* Hf3Ta6Ge2C7 in P3m1: r2SCAN+rVV10 enthalpy of formation -0.78 eV atom⁻¹